Simulation summary

When the (10-10) surface plane of Ga2 O5 Zn2 [P6_3/mmc] is calculated with DFT (r2SCAN), the γ_surf is 0.98 J/m².

We ran DFT (r2SCAN) on Nb12 Ni1 Si5 [I422] and found that its heat of formation is -0.58 eV per atom.

We ran DFT (r2SCAN) on Cu1 Ni2 Ta1 [C2/m] and found that its heat of formation is -0.22 eV per atom.

We ran DFT (r2SCAN) on Al1 Ir2 O6 [Cmmm] and found that its modulus of rigidity (G) is 119 GPa and its Young's modulus (Y) is 311 GPa.

We ran DFT (r2SCAN) on B2 TiRu [Pm-3m] and found that its modulus of rigidity (G) is 118 GPa and its Young's modulus (Y) is 304 GPa.

We ran DFT (r2SCAN) on the (211) surface of AgScHfSe4 [Imma] and found that its γ_surf is 0.55 J/m².

We ran DD-RSH-CAM with spin-orbit coupling on As1 B1 Ca1 O5 [P2_1/c] and found that its theoretical bandgap is 7.62 eV.

When ReAlSi [P4/nmm] is calculated with DFT (r2SCAN), the modulus of rigidity (G) is 182 GPa and the Young's modulus (Y) is 430 GPa.